Calculated properties

[DFT-r2SCAN] LuGaO [Cmcm]: density = 8.42 g/cm³, energy above competing phases = 157 meV/atom, cohesive energy = 5.55 eV/atom, states at Fermi level = 0.17 per eV per atom
[DFT-r2SCAN] Sr2LaScO5 [P2_1/c]: density = 5.23 g/cm³, energy above competing phases = 38 meV/atom, cohesive energy = 6.27 eV/atom
[DFT-r2SCAN] LuO [Fm-3m]: density = 12.34 g/cm³, cohesive energy = 6.42 eV/atom, states at Fermi level = 0.363 per eV per atom
[r2SCAN+rVV10] Ga2SbAs3 [Cm]: density = 5.62 g/cm³, energy above competing phases = 80 meV/atom, cohesive energy = 3.22 eV/atom, states at Fermi level = 0.13 per eV per atom
[r2SCAN+rVV10] YMnAsTe [Pmmn]: density = 5.77 g/cm³, energy above competing phases = 43 meV/atom, cohesive energy = 4.50 eV/atom
[DFT-r2SCAN] CuBS2 [P-42m]: density = 3.14 g/cm³, energy above competing phases = 192 meV/atom, cohesive energy = 4.25 eV/atom
[r2SCAN+rVV10] Ag2TiNbS4 [P2_1/c]: density = 5.34 g/cm³, energy above competing phases = 17 meV/atom, cohesive energy = 4.82 eV/atom, states at Fermi level = 0.16 per eV per atom
[r2SCAN+rVV10] AuNbSbTe4 [Pnma]: density = 7.64 g/cm³, energy above competing phases = 40 meV/atom, cohesive energy = 3.61 eV/atom, states at Fermi level = 0.23 per eV per atom
[DFT-r2SCAN] CuCoCr2Te6 [P3m1]: density = 6.60 g/cm³, energy above competing phases = 28 meV/atom, cohesive energy = 3.22 eV/atom, states at Fermi level = 0.36 per eV per atom
[r2SCAN+U] CoMnO2(BO3) [P-1]: density = 5.03 g/cm³, energy above competing phases = 52 meV/atom
[DFT-r2SCAN] InHfSbS5 [Pnma]: density = 5.26 g/cm³, energy above competing phases = 34 meV/atom, cohesive energy = 4.24 eV/atom
[DFT-r2SCAN] Sr2FeRuO6 [C2/m]: density = 5.91 g/cm³, energy above competing phases = -39 meV/atom
[DFT-r2SCAN] BeTl2GeSb4 [I-4]: density = 6.60 g/cm³, energy above competing phases = 84 meV/atom, cohesive energy = 2.69 eV/atom, states at Fermi level = 0.03 per eV per atom
[DFT-r2SCAN] TaF [Pm-3m]: density = 11.71 g/cm³, energy above competing phases = 1150 meV/atom, cohesive energy = 5.36 eV/atom, states at Fermi level = 0.56 per eV per atom
[DFT-r2SCAN] YFe10Ge2 [Immm]: density = 7.54 g/cm³, energy above competing phases = 69 meV/atom, cohesive energy = 4.62 eV/atom, states at Fermi level = 0.50 per eV per atom
[DFT-r2SCAN] FrRaHgSb [F-43m]: density = 7.45 g/cm³, energy above competing phases = 73 meV/atom
[DFT-r2SCAN] Mn5NiSi6 [P3]: density = 6.00 g/cm³, energy above competing phases = 23 meV/atom, cohesive energy = 4.40 eV/atom, states at Fermi level = 0.34 per eV per atom
[r2SCAN+U] calcite-type SrCO3 [R-3c]: density = 3.40 g/cm³ [observed: SrCO3 (strontianite, Pnma): density 3.8 g/cm³]
[r2SCAN+rVV10] Ag3As2 [R-3m]: density = 7.01 g/cm³, energy above competing phases = 243 meV/atom, cohesive energy = 2.88 eV/atom, states at Fermi level = 0.43 per eV per atom
[r2SCAN+rVV10] PmP2O6Br [P-1]: density = 4.52 g/cm³, energy above competing phases = 21 meV/atom
[r2SCAN+rVV10] LaGa2P3 [I-4m2]: density = 4.16 g/cm³, energy above competing phases = 380 meV/atom, cohesive energy = 4.06 eV/atom
[DFT-r2SCAN] FeRuSi [P-62m]: density = 7.97 g/cm³, energy above competing phases = 109 meV/atom, cohesive energy = 5.55 eV/atom, states at Fermi level = 0.37 per eV per atom
[DFT-r2SCAN] YThCo2 [I4_1md]: density = 8.72 g/cm³, energy above competing phases = 58 meV/atom, cohesive energy = 4.96 eV/atom, states at Fermi level = 0.64 per eV per atom
[r2SCAN+U] SrMn3O4 [Cc]: density = 4.67 g/cm³, energy above competing phases = 109 meV/atom